First-principles data

## B2 ruthenium aluminide, dilute solid solution of hafnium
r²SCAN results
remark: it replaces Al
ΔH_sol at saturation: 0.06 eV
ΔV on adding the solute: 7.9 Å³ per solute atom
vacancy–solute binding energy at the most strongly binding neighbor site: 0.00 eV

## B2 MnNi [Pm-3m, #221], dilute solid solution of silicon
r²SCAN results
remark: it replaces Mn
ΔH_sol at saturation: 0.74 eV
ΔV on adding the solute: -3.6 Å³ per solute atom

## Bi2Si2O7 [C2/m, #12], interstitial hydrogen
r²SCAN with HSE06 band edges results
remark: further charges may be stable
(1+/1-) charge transition level above the VBM: 2.62 eV
(1+/1-) charge transition level below the CBM: 0.86 eV

## MgCdTe2 [R3m, #160], cadmium self-interstitial
r²SCAN+rVV10 with HSE06 band edges results
remark: further charges may be stable
luminescence band width at 300 K for capture of a hole by the defect with charge +1: 0.31 eV

## ordered ferroelectric HZO, diffusion of interstitial silver, 2+ charge state, unpaired electrons: 1
HSE results
energy barrier for migration along [1 0 0]: 1.47 eV

## MgHgCd2Se4 [I-42m], Cd vacancy, in the growth that favours it most
r²SCAN+rVV10 with HSE06 band edges results
remark: further charges may be stable
formation energy ΔEf with the Fermi level at the center of the bandgap: 1.83 eV

## CoNbO4 [C2/m, #12], cobalt antisite on the niobium site
r²SCAN with HSE06 band edges results
zero-phonon transition energy for hole capture by the q = -2 defect: 2.39 eV
reorganisation energy λ for hole capture by a centre of charge -2: 0.61 eV
mean energy of the phonons coupled to hole capture by a centre of charge -2: 34 meV
lower bound to the Huang-Rhys S factor for hole capture at a centre in charge state -2: 17.8
classical NMP hole-capture barrier (initial charge state -2): 1.31 eV
luminescence band maximum for radiative capture of a hole by the defect with charge -2: 1.79 eV

## (210)-oriented Ga4Sb3As surface [P-43m, #215], outermost layer Ga, subsurface SbAs, from the bulk band edges
r²SCAN+rVV10 results
conduction band minimum below the vacuum level: 4.47 eV

## Cu2CdGeSe2S2 [C2], (101) surface, ending in CuS over CdGeSe2, from the bulk band edges
HSE results
conduction band minimum below the vacuum level: 4.61 eV

## baddeleyite (zirconium oxide), defect pair of an aluminum atom occupying a zirconium lattice site and an aluminum atom occupying a zirconium lattice site
r²SCAN results
pair binding energy for Al_Zr^0 + Al_Zr^0 ⇌ (Al_Zr-Al_Zr)^0 (energy released on pairing): 1.60 eV
pair binding energy for Al_Zr^1- + Al_Zr^1- ⇌ (Al_Zr-Al_Zr)^2- (energy released on pairing): 0.03 eV

## CaY2Se2S2 [P2/m], (10-1) surface, ending in half a plane of YS2 over Se
r²SCAN+rVV10 results
shift of the outer S atoms toward the vacuum, relative to the slab midplane: -0.03 Å
shift of the outer Y atoms toward the vacuum, relative to the slab midplane: -0.04 Å

## Ba3Te2O9 [P6_3/mmc, #194], potassium atom occupying a barium lattice site, site 4f at 1/3 2/3 0.56
r²SCAN with HSE06 band edges results
remark: further charges may be stable
zero-phonon line energy E_ZPL for capture of an electron by the defect with charge 0: 3.64 eV
relaxation energy for electron capture in charge state 0: 1.23 eV
average vibrational quantum for electron capture by a centre of charge 0: 53 meV
lower bound on the Huang–Rhys factor S for electron capture in charge state 0: 23.0
classical ΔEb for nonradiative electron capture at charge 0: 1.18 eV
free-to-bound emission peak (radiative electron capture, initial q = 0): 2.41 eV

## K2VO2F3 [Pnma], (100) surface, ending in half a plane of F over KF, from the bulk band edges
r²SCAN results
VBM depth below vacuum: 6.34 eV

## YBiO4 [P2/c, #13], nitrogen atom occupying an oxygen lattice site, site 4g at 0.25 0.45 0.98
HSE results
remark: further charges may be stable
(3+/2+) charge transition level above the VBM: 1.35 eV
(3+/2+) charge transition level below the CBM: 0.81 eV
(2+/1+) charge transition level above the VBM: 1.36 eV
(2+/1+) charge transition level below the CBM: 0.80 eV
(1+/0) charge transition level above the VBM: 1.86 eV
donor ionization energy (1+/0): 0.30 eV

## Ti8ON7 [Fm-3m], dilute Si solute
r²SCAN results
remark: it replaces Ti; with a chemical potential of -1.0 eV for the replaced atom
enthalpy of solution from the pure element: 2.89 eV

## TiO2 [I41/amd], Si migration by the vacancy mechanism, anatase, on Ti's site, paired with a vacancy of Ti, charge -4
r²SCAN results
energy barrier for migration along [1 0 0]: 2.23 eV
highest transition state energy for dopant hopping: 1.39 eV
upper bound for the barrier height of long-range 3-D migration: 3.07 eV

## α-Al2O3 [R-3c], C on O's site next to interstitial Cu
r²SCAN results
remark: the host may rearrange around C_O–Cu_i(+3); a level of C_O–Cu_i may be missing
metastable (3+/2+) charge transition level above the VBM: 0.95 eV

## Sc6Al2O [Fm-3m], (100) surface, ending in Sc2Al2 over Sc4O
r²SCAN results
WF: 3.19 eV

## Sr2MnGe2O7 [P-421m], (110) surface, ending in GeO over 2 O, from the bulk band edges
r²SCAN+U results
VBM depth below vacuum: 5.01 eV

## Ce2SeCl2F2 [R-3m]
r²SCAN+rVV10 results
E_form: -3.27 eV/atom

## Bi6HfO8(PO4)2 [C2, #5], oxygen self-interstitial
r²SCAN with HSE06 band edges results
(1-/2-) charge transition level above the VBM: 1.62 eV
(1-/2-) charge transition level below the CBM: 2.50 eV

## (10-11)-oriented Ba3Mn2IrO9 surface [R-3m, #166], outermost layer Ba, subsurface O, from the bulk band edges
r²SCAN results
conduction band minimum below the vacuum level: 3.69 eV

## (10-12)-oriented Sc3As2S surface [P-3m1, #164], outermost layer Sc3As2S, subsurface Sc3As2S
r²SCAN results
mean in-plane tensile surface stress: 1.7 N/m

## Ag2SeO3 [P21/c], Cl on O's site, site 4e at 0.27 0.53 0.31
HSE results
(1+/0) charge transition level above the VBM: 1.81 eV
donor ionization energy (1+/0): 1.53 eV
acceptor ionization energy (0/1-): 2.12 eV
(0/1-) charge transition level below the CBM: 1.23 eV

## FeAsS [P21/c], S vacancy
r²SCAN with HSE06 band edges results
number of singly occupied orbitals in the +1 charge state: 3
number of singly occupied orbitals in the 0 charge state: 2
number of singly occupied orbitals in the -1 charge state: 1
number of singly occupied orbitals in the -2 charge state: 0.00

## (001)-oriented CuIn3P2S2 surface [P-4m2, #115], outermost layer a half-occupied layer of Cu, subsurface S, from the bulk band edges
HSE results
conduction band minimum below the vacuum level: 4.73 eV

## (1110)-oriented Cd5TeS4 surface [I-4m2, #119], outermost layer Cd5TeS4, subsurface Cd5TeS4, from the bulk band edges
HSE results
VBM depth below vacuum: 5.91 eV

## BiTa7O19 [P-6c2], N on O's site, site 12l at 0.1 0.38 0.06
r²SCAN with HSE06 band edges results
remark: further charges may be stable
zero-phonon line energy E_ZPL for capture of an electron by the defect with charge 0: 2.98 eV
relaxation energy for electron capture in charge state 0: 1.13 eV
average vibrational quantum for electron capture by a centre of charge 0: 55 meV
lower bound on the Huang–Rhys factor S for electron capture in charge state 0: 20.6
classical ΔEb for nonradiative electron capture at charge 0: 0.76 eV
free-to-bound emission peak (radiative electron capture, initial q = 0): 1.85 eV

## SrSnBi [Cmcm, #63]
r²SCAN+rVV10 results
E_form: -0.60 eV/atom

## Cu3NbSe2S2 [Cmm2, #35], magnesium atom occupying a copper lattice site, site 4c at 0.25 0.25 0.48
r²SCAN with HSE06 band edges results
remark: further charges may be stable
zero-phonon transition energy for hole capture by the q = 0 defect: 1.61 eV

## (001)-oriented CuPt2S4 surface [P2/m, #10], outermost layer a half-occupied layer of Pt, subsurface Cu, from the bulk band edges
r²SCAN results
VBM depth below vacuum: 5.02 eV

## (001)-oriented BiTa3O9 surface [P2_1/m, #11], outermost layer 2 O, subsurface Bi, from the bulk band edges
HSE results
conduction band minimum below the vacuum level: 3.19 eV